Calculated properties

formula; space group; case; method; remark; result; experiment
LaV(PO4)2; C2; at 600 K; r2SCAN+U; -; "lattice thermal conductivity 1.8 W/(m K); isotopically pure lattice thermal conductivity 1.8 W/(m K); lattice thermal conductivity in 100 nm grains 1.7 W/(m K); lattice thermal diffusivity 0.64 mm²/s; isochoric heat capacity 2.85 MJ/(m³ K); heat capacity weighted anharmonic linewidth percent of frequency 5.6"; -
Sr2Mn2SnO8; C2/m; at 600 K; r2SCAN+U; -; "frequency below which heat is carried (50%) 70 cm-1; frequency below which heat is carried (90%) 209 cm-1"; -
C7H7MgNO6; C2/c; conduction electrons; r2SCAN with spin–orbit coupling; -; "highest power factor over relaxation time (300 K) 8.6 ×10¹⁰ W/(m K² s); highest power factor over relaxation time (600 K) 13 ×10¹⁰ W/(m K² s); highest power factor over relaxation time (900 K) 13 ×10¹⁰ W/(m K² s)"; -
K3BaCu7S6; C2/m; conduction electrons; HSE06 with spin–orbit coupling; -; "Seebeck coefficient at 900 K (doping 1e+18 per cm³) -580 μV/K; Seebeck coefficient at 900 K (doping 1e+19 per cm³) -399 μV/K; Seebeck coefficient at 900 K (doping 1e+20 per cm³) -202 μV/K; Seebeck coefficient at 900 K (doping 1e+21 per cm³) -43 μV/K"; -
CuAuS; Cmcm; -; r2SCAN meta-GGA; -; "highest phonon frequency 400 cm-1; mean phonon frequency 173 cm-1; Debye temperature of the mean phonon frequency 333 K; widest phonon gap 105 cm-1; zero point energy 32.3 meV/atom; isochoric specific heat at 298 K 0.235 J/(g K)"; -
Sr3MgPdO6; R-3c; conduction electrons; HSE06 with spin–orbit coupling; The electrons are so heavy that they may hop rather than move in bands, which the calculation assumes; "Seebeck coefficient at 600 K (doping 1e+18 per cm³) -869 μV/K; Seebeck coefficient at 600 K (doping 1e+19 per cm³) -671 μV/K; Seebeck coefficient at 600 K (doping 1e+20 per cm³) -472 μV/K; Seebeck coefficient at 600 K (doping 1e+21 per cm³) -273 μV/K"; -
Ba2SrF6; Immm; conduction electrons; r2SCAN with spin–orbit coupling; -; "Seebeck coefficient at 300 K (doping 1e+18 per cm³) -409 μV/K; Seebeck coefficient at 300 K (doping 1e+19 per cm³) -218 μV/K; Seebeck coefficient at 300 K (doping 1e+20 per cm³) -71 μV/K; Seebeck coefficient at 300 K (doping 1e+21 per cm³) -33 μV/K"; -
Ti3Sn7O20; Cmmm; electrons; r2SCAN with spin–orbit coupling; -; "Seebeck coefficient at 300 K (doping 1e+18 per cm³) -565 μV/K; Seebeck coefficient at 300 K (doping 1e+19 per cm³) -368 μV/K; Seebeck coefficient at 300 K (doping 1e+20 per cm³) -185 μV/K; Seebeck coefficient at 300 K (doping 1e+21 per cm³) -65 μV/K"; -
Sc3BO6; Cmc2_1; -; r2SCAN meta-GGA; -; highest polar longitudinal frequency 982 cm-1; -
KMnSb; P4/nmm; -; r2SCAN+rVV10; -; isochoric specific heat at 298 K 0.336 J/(g K); -
AgCd2GaSe4; I-42m; conduction electrons; r2SCAN with spin–orbit coupling; -; "Seebeck coefficient at 300 K (doping 1e+18 per cm³) -206 μV/K; Seebeck coefficient at 300 K (doping 1e+19 per cm³) -69 μV/K"; -
α-triniobium octabromide; -; -; r2SCAN+rVV10; -; "mean phonon frequency (Nb) 206 cm-1; mean phonon frequency (Br) 138 cm-1"; -
Cs3MnCl5; I4/mcm; -; r2SCAN+U+rVV10 and HSE06; -; highest polar longitudinal frequency 323 cm-1; -
Na3AuO2; P42/mnm; at 300 K; r2SCAN meta-GGA; -; "median free path (heat carriers) 24 nm; median speed (heat carriers) 1.8 km/s; median lifetime (heat carriers) 10 ps"; -
Ho6RhBi2; P-62m; -; r2SCAN+rVV10; -; "rms displacement along one axis at 0 K (Ho) 0.037 Å; rms displacement along one axis at 0 K (Rh) 0.050 Å; rms displacement along one axis at 0 K (Bi) 0.033 Å"; -
Ba2GeO4 (dibarium germanate); Pnma; -; r2SCAN meta-GGA; -; "vibrational free energy (50 K) 53 meV/atom; vibrational free energy (100 K) 50 meV/atom; vibrational free energy (200 K) 34 meV/atom; vibrational free energy (298 K) 10 meV/atom; vibrational free energy (600 K) -102 meV/atom; vibrational free energy (1000 K) -308 meV/atom"; -
MgMn2(BO3)2; R-3; -; r2SCAN+U; without LO-TO splitting; highest zone-center phonon frequency 1217 cm-1; -
Ba4BiAsO; I4mm; conduction electrons; r2SCAN with spin–orbit coupling; The undoped crystal's own electrons and holes change the coefficient by 10 μV/K or more up to 10¹⁸ per cm³ at 600 K and up to 10¹⁹ at 900 K, and the second set's often at heavier doping and lower temperature too. Those values hang on the gap, and on giving electrons and holes the same relaxation time. r2SCAN usually makes a gap too narrow. HSE06 gives these bands a gap of 0.70 eV; "highest power factor over relaxation time (300 K) 4.2 ×10¹⁰ W/(m K² s); highest power factor over relaxation time (600 K) 13 ×10¹⁰ W/(m K² s); highest power factor over relaxation time (900 K) 22 ×10¹⁰ W/(m K² s)"; -
CaB6 (calcium boride); Pm-3m; hole transport; r2SCAN with spin–orbit coupling; The undoped crystal's own electrons and holes change the coefficient by 10 μV/K or more up to 10²⁰ per cm³ at 300 K, up to 10²⁰ at 600 K and up to 10²⁰ at 900 K, and the second set's often at heavier doping and lower temperature too. Those values hang on the overlap, and on giving electrons and holes the same relaxation time. r2SCAN can close a real gap. HSE06 gives these bands a gap of 0.37 eV; "Seebeck coefficient at 600 K (doping 1e+18 per cm³) 19 μV/K; Seebeck coefficient at 600 K (doping 1e+19 per cm³) 29 μV/K; Seebeck coefficient at 600 K (doping 1e+20 per cm³) 96 μV/K; Seebeck coefficient at 600 K (doping 1e+21 per cm³) 68 μV/K"; -
Sr3SnSe4; Pmm2; -; r2SCAN with spin–orbit coupling; The undoped crystal's own electrons and holes change the coefficient by 10 μV/K or more up to 10¹⁸ per cm³ at 900 K, and the second set's often at heavier doping and lower temperature too. Those values hang on the gap, and on giving electrons and holes the same relaxation time. r2SCAN usually makes a gap too narrow. HSE06 gives these bands a gap of 0.98 eV; "undoped conductivity over relaxation time (600 K) 0.0018 ×10¹⁸ per Ω m s; undoped conductivity over relaxation time (900 K) 0.042 ×10¹⁸ per Ω m s"; -
3R-tantalum(IV) selenide; -; -; r2SCAN+rVV10; -; "rms displacement along one axis at 298 K (Ta) 0.081 Å; rms displacement along one axis at 298 K (Se) 0.084 Å"; -
monoclinic BaMo2TeO9; -; -; r2SCAN meta-GGA; -; "highest phonon frequency 946 cm-1; highest longitudinal phonon frequency at gamma 946 cm-1; mean phonon frequency 365 cm-1; Debye temperature of the mean phonon frequency 701 K; widest phonon gap 65 cm-1; zero point energy 68.0 meV/atom"; -
BaTm2NiO5; Immm; at 300 K; r2SCAN+U; -; "cubic forces at classical thermal displacements percent of harmonic 14; four phonon percent of heat carrying phonons scattering 10; tunnelling percent of conductivity 13"; -
rock-salt PrN; Fm-3m; -; r2SCAN with spin–orbit coupling; The undoped crystal's own electrons and holes change the coefficient by 10 μV/K or more up to 10¹⁹ per cm³ at 300 K, up to 10²⁰ at 600 K and up to 10²⁰ at 900 K, and the second set's often at heavier doping and lower temperature too. Those values, of which some even have their sign reversed, hang on the gap, and on giving electrons and holes the same relaxation time. r2SCAN usually makes a gap too narrow. In the DFT code and without spin-orbit coupling, HSE06 gives these bands a gap of 0.54 eV; "undoped carriers of each sign (300 K) 2.8e+18 per cm³; undoped carriers of each sign (600 K) 2e+19 per cm³; undoped carriers of each sign (900 K) 5.8e+19 per cm³"; -
SrLaCuS3; Pnma; at 600 K; r2SCAN meta-GGA; -; "lattice thermal conductivity 1.2 W/(m K); isotopically pure lattice thermal conductivity 1.2 W/(m K); lattice thermal conductivity in 100 nm grains 1.1 W/(m K); lattice thermal diffusivity 0.68 mm²/s; isochoric heat capacity 1.82 MJ/(m³ K); heat capacity weighted anharmonic linewidth percent of frequency 6.5"; -
LaPt4Ge12; Im-3; -; r2SCAN meta-GGA; -; "electron phonon coupling lambda 1.24; three lowest branches share of lambda 20 %; superconducting temperature 12 K; superconducting temperature anisotropic 12 K; superconducting temperature by McMillan's formula 11 K; superconducting temperature by Allen and Dynes formula 12 K"; superconducting temperature 8.3 K (single crystal)
Ca2ZnSb2; Ibam; at 600 K; r2SCAN+rVV10; -; "frequency below which heat is carried (50%) 31 cm-1; frequency below which heat is carried (90%) 89 cm-1"; -
wurtz-stannite Ag2CdGeS4; -; -; r2SCAN meta-GGA; signs depend on the cell's orientation; "piezoelectric strain coefficient (d15) -12.0 pC/N; piezoelectric strain coefficient (d24) -16.6 pC/N; piezoelectric strain coefficient (d31) -2.4 pC/N; piezoelectric strain coefficient (d32) -7.2 pC/N; piezoelectric strain coefficient (d33) 9.0 pC/N"; -
HgGeSe; Pmn2_1; conduction electrons; r2SCAN with spin–orbit coupling; The undoped crystal's own electrons and holes change the coefficient by 10 μV/K or more up to 10¹⁹ per cm³ at 600 K and up to 10¹⁹ at 900 K, and the second set's often at heavier doping and lower temperature too. Those values hang on the gap, and on giving electrons and holes the same relaxation time. r2SCAN usually makes a gap too narrow. HSE06 gives these bands a gap of 0.45 eV; "highest power factor over relaxation time (300 K) 9.2 ×10¹⁰ W/(m K² s); highest power factor over relaxation time (600 K) 33 ×10¹⁰ W/(m K² s); highest power factor over relaxation time (900 K) 63 ×10¹⁰ W/(m K² s)"; -
Cs3BAs2; C2/c; -; r2SCAN+rVV10; -; "rms displacement along one axis at 0 K (Cs) 0.053 Å; rms displacement along one axis at 0 K (B) 0.069 Å; rms displacement along one axis at 0 K (As) 0.057 Å"; -
SrSbF5; Pbcm; conduction electrons; HSE06 with spin–orbit coupling; -; "Seebeck coefficient at 300 K (doping 1e+18 per cm³) -484 μV/K; Seebeck coefficient at 300 K (doping 1e+19 per cm³) -293 μV/K; Seebeck coefficient at 300 K (doping 1e+20 per cm³) -144 μV/K; Seebeck coefficient at 300 K (doping 1e+21 per cm³) -50 μV/K"; -
Ba2YInS5; Cmc2_1; -; r2SCAN and r2SCAN+rVV10; -; highest polar longitudinal frequency 359 cm-1; -